Simulation summary

* CaRh2Zn3 (P6/mmm): DFT (PBEsol) incompressibility 112 GPa
* Mg2InTaO6 (R3): r2SCAN meta-GGA formation energy from the elements -2.7 eV/atom
* Al31BiSb16As16 (C2), no spin: HSEsol calculated energy gap 0.7 eV
* Al4SnSb2Te (P-42m), (001) surface: r2SCAN meta-GGA surface energy σ 0.8 J m-2
* gallium arsenide (GaAs) (P31m): r2SCAN+rVV10 formation energy from the elements -0.4 eV/atom [experimental value: GaAs (F-43m): formation enthalpy = -71 kJ/mol (298 K)]
* Nd2Se2S (Pnma): r2SCAN+rVV10 atomic volume 26 Å³ per atom
* Ti3O3N2 (Cmcm): HSE06 hybrid DFT calculated smallest direct band-gap energy E_g,dir 2.90 eV, volumetric mass density 4.03 g/cm³, energy relative to competing phases 13 meV atom⁻¹
* Sm2Ni2I (P63/mmc): r2SCAN meta-GGA volumetric mass density 7.47 g/cm³, energy relative to competing phases 12 meV atom⁻¹, N(E_F) 0.85 per eV per atom
* InAlCl4 (Pnna): HSE06 hybrid DFT total magnetic moment per atom 0.0 μB per atom
* TaO(AsO4) (Pnma): r2SCAN meta-GGA calculated energy gap 3.7 eV
* Ba2CdAs2 (Pnma): HSE06 hybrid DFT calculated energy gap 0.9 eV
* Li4WO5 (P-1), (010) surface: r2SCAN meta-GGA (remark: may be polar) surface energy σ 1.0 J m-2